MnCo (space group P-6m2), -1.5% uniaxial strain along [0001] / DFT (r2SCAN) / density of states within about 0.2 eV of the Fermi energy: 1.256 states/eV per atom / average vF: 3.223 10⁵ m/s / ΔE vs. the undeformed cell: 3.633 meV per atom / uniaxial stress σ (positive in tension): -7.668 GPa
SnGeSi2O8 (space group Cmm2) / DFT (PBEsol) / longest Si–neighbour distance in the first coordination sphere: 1.893 Å
InTi (space group P4/mmm) / DFT (PBE) / density of states within about 0.2 eV of the Fermi energy: 0.845 states/eV per atom / average vF: 3.542 10⁵ m/s
Al2BiLaO6 (space group I-42m) / SCAN / calculated band gap: 2.85 eV
WMoSTe3 (space group P3m1), +1.2% shear strain between [11-20] and [0001] / rVV10 / mean NN distance: 2.663 Å / smallest first-neighbour distance of tellurium: 2.743 Å / longest Te–neighbour distance in the first coordination sphere: 2.769 Å
Au3NiHf (space group Pnma) / DFT (PBE) / net magnetization: 0.00 μ_B/atom
bismuth oxyselenide (Bi2O2Se) (space group I4/mmm), -0.8% biaxial strain in the (001) plane / RPBE / calculated smallest direct gap: 1.640 eV
TaHfC (space group P3m1) / DFT (PBE) / volume: 15.0 Å³/atom
NbHf5N6 (space group C2/m), +1.5% biaxial strain in the (001) plane / DFT (PBE) / density of states within about 0.4 eV of the Fermi energy: 0.308 states/eV per atom / ΔE vs. the undeformed cell: 7.628 meV per atom / average in-plane stress (tensile positive): 7.071 GPa
Cu4SnAs4 (space group P-43m) / DFT (PBE) / calculated band gap: 0.00 eV
B2NP (space group P-6m2), at 2 GPa / GLLB-SC / calculated band gap: 0.62 eV
ordered Cd0.5Zn0.5Te (space group Cm) / HSE06@PBE / calculated smallest direct gap: 1.624 eV